Formula  Space group  Method  Result
YLaC4  C2/m, no. 12  r2SCAN  Bader volume averaged over La sites 20.3 Å^3; Bader volume averaged over Y sites 14.0 Å^3; Bader volume averaged over C sites 14.6 Å^3
Pd5TiSc4  P4/mmm, no. 123  r2SCAN  Bader volume averaged over Sc sites 10.9 Å^3; Bader volume averaged over Ti sites 10.8 Å^3; Bader volume averaged over Pd sites 24.1 Å^3
PdIr2Y3  Cmmm, no. 65  r2SCAN  Bader volume averaged over Y sites 14.2 Å^3; Bader volume averaged over Ir sites 27.5 Å^3; Bader volume averaged over Pd sites 24.6 Å^3
Ga2Ni2Si  P-3m1, no. 164  r2SCAN  Bader volume averaged over Ni sites 12.3 Å^3; Bader volume averaged over Ga sites 13.6 Å^3; Bader volume averaged over Si sites 13.4 Å^3
Sn2ScSr3O9  P-3m1, no. 164  r2SCAN  Bader volume averaged over Sr sites 17.0 Å^3; Bader volume averaged over Sc sites 7.8 Å^3; Bader volume averaged over Sn sites 9.2 Å^3; Bader volume averaged over O sites 14.0 Å^3
ordered LaGe0.5Si1.5  Pmm2, no. 25  r2SCAN  Bader volume averaged over La sites 22.8 Å^3; Bader volume averaged over Ge sites 23.7 Å^3; Bader volume averaged over Si sites 21.7 Å^3
MnSbS2Br  C2/m, no. 12  r²SCAN+rVV10  Bader volume averaged over Mn sites 11.7 Å^3; Bader volume averaged over Sb sites 21.5 Å^3; Bader volume averaged over S sites 24.8 Å^3; Bader volume averaged over Br sites 31.3 Å^3
SrV2O10As2  P2_12_12_1, no. 19  r²SCAN+U  Bader volume averaged over Sr sites 18.4 Å^3; Bader volume averaged over V sites 7.0 Å^3; Bader volume averaged over As sites 7.6 Å^3; Bader volume averaged over O sites 14.8 Å^3
ordered CuTe0.25Se0.75  Pmn2_1, no. 31  r2SCAN  Bader volume averaged over Cu sites 14.7 Å^3; Bader volume averaged over Te sites 31.9 Å^3; Bader volume averaged over Se sites 26.3 Å^3
CdNi4Ce  F-43m, no. 216  r2SCAN  Bader volume averaged over Ce sites 17.5 Å^3; Bader volume averaged over Ni sites 13.0 Å^3; Bader volume averaged over Cd sites 16.6 Å^3
Au2MgSr8  C2/m, no. 12  r2SCAN  Bader volume averaged over Sr sites 31.1 Å^3; Bader volume averaged over Mg sites 80.4 Å^3; Bader volume averaged over Au sites 62.8 Å^3
CrCeSr2O6  P2_1/c, no. 14  r²SCAN+U  Bader volume averaged over Sr sites 16.4 Å^3; Bader volume averaged over Ce sites 14.9 Å^3; Bader volume averaged over Cr sites 6.8 Å^3; Bader volume averaged over O sites 13.5 Å^3
Y2Pt4SnSi3  P-4m2  r2SCAN  Bader volume averaged over Y sites 15.1 Å^3; Bader volume averaged over Pt sites 23.8 Å^3; Bader volume averaged over Sn sites 17.6 Å^3; Bader volume averaged over Si sites 13.0 Å^3
Mo4ErNa5O16  I4_1/a, no. 88  r2SCAN  Bader volume averaged over Na sites 8.8 Å^3; Bader volume averaged over Er sites 12.2 Å^3; Bader volume averaged over Mo sites 10.2 Å^3; Bader volume averaged over O sites 16.5 Å^3
Mn21Cr2C6  P1, no. 1  r2SCAN  Bader volume averaged over Cr sites 11.9 Å^3; Bader volume averaged over Mn sites 10.7 Å^3; Bader volume averaged over C sites 9.8 Å^3
GdH2Cl  R-3m, no. 166  r²SCAN+rVV10  Bader volume averaged over Gd sites 15.4 Å^3; Bader volume averaged over H sites 7.6 Å^3; Bader volume averaged over Cl sites 28.7 Å^3